* rutile O2Ti, substitutional Os impurity at the Ti site, charge -1, spin 1/2, about C2h symmetry, nucleus: Ti with 6 O at 1.87 to 2.05 Å, 2.84 Å from the atom with the most spin, mean of 2 alike: DD-PBE0 on HSE06 geometries (remark: hardly checked against measurements for such a metal) isotropic ⁴⁷Ti hyperfine coupling a -0.45 MHz, axial ⁴⁷Ti hyperfine coupling b (A∥ = a + 2b) -0.29 MHz
* cubic In2O3, substitutional N impurity at the O site paired with a substitutional Ti impurity at the In site, charge +1, spin 1/2, on the In site with 6 O at a mean 2.19 Å, about C1 symmetry, nucleus: Ti with 5 O at 1.90 to 2.19 Å and 1 N at 2.02 Å, part of the defect, 2.02 Å from the atom with the most spin: PBEsol on HSE06 geometries (remark: transition-metal guests' couplings missed their lab check; this charge is never the stable one) isotropic ⁴⁷Ti hyperfine coupling a 3.41 MHz, axial ⁴⁷Ti hyperfine coupling b (A∥ = a + 2b) 0.17 MHz
* 4H-CSi (P63mc), substitutional Cl impurity at the C site paired with a substitutional Ti impurity at the Si site, 4H polytype, charge +2, spin 1/2, on the quasi-cubic site of C and the quasi-cubic site of Si, about Cs symmetry, nucleus: Ti with 4 C at 1.96 to 2.34 Å, 1 Cl at 2.42 Å and 1 Si at 2.62 Å, part of the defect and with the most spin: r2SCAN on HSE06 geometries (remark: transition-metal guests' couplings missed their lab check; much of the isotropic part may be the PAW potential's error; the orbital term is left out, and may be large; in a test radical the isotropic part was over 25% off the all-electron value) isotropic ⁴⁷Ti hyperfine coupling a 21.2 MHz